Q: What does HSE06 on r2SCAN geometries give for ZnO (P63mc) at a doping level of 1.2×10²¹ cm⁻³ (2.78% substitution of Zn by Ga) (without spin-orbit coupling, periodic arrangement of neutral dopant atoms, undoped bulk r2SCAN cell dimensions) (remark: not checked against measurements)?
A: The Fermi energy measured from the bottom of the conduction band for rigid filling of the undoped host bands with as many electrons is 1.175 eV and the rigid-band density of states at the Fermi level of the undoped host at the same electron concentration is 1.9e+21 per eV per cm³.

Task: estimate the HSE06 on r2SCAN geometries result for the F-43m InAs host with tellurium incorporated at 3.7% of the arsenic lattice positions (6.6×10²⁰ cm⁻³) (neutral dopants in a periodic supercell, lattice constants fixed at the undoped r2SCAN+rVV10 values, without SOC) (remark: not checked against measurements).
Answer: Fermi energy measured from the bottom of the conduction band for rigid filling of the undoped host bands with as many electrons 1.391 eV and rigid-band density of states at the Fermi level of the undoped host at the same electron concentration 3.3e+21 per eV per cm³